delafossite copper(I) ferrite | r2SCAN+U | energy difference ΔE = E(AFM) − E(FM) with both states in the same structure -11.2 meV per magnetic atom | Δ(E_AFM − EFM) per +1% volumetric strain 0.25 meV per magnetic atom | (V_↑↑ − V_↑↓)/V_↑↓ 0.06 % | ratio of magnetic moment magnitudes, parallel to antiparallel spin order 1.02 | percentage loss of antiferromagnetic stabilisation energy (vs FM) under 1% tensile volumetric strain 2.2 % | energy difference EFM − E_AFM at the same geometry 11 meV per magnetic atom